With PET-OMAD-S (machine-learned potential), we obtain for palladinite (palladium monoxide) an isotropic shear modulus μ (Hill approximation) of 33.99 GPa, a modulus of elasticity (Hill average) of 95.48 GPa, an elastic tensor component C11 of 212.8 GPa, an elastic tensor component C12 of 98.61 GPa, an elastic tensor component C13 of 162.7 GPa and an elastic tensor component C33 of 325.3 GPa.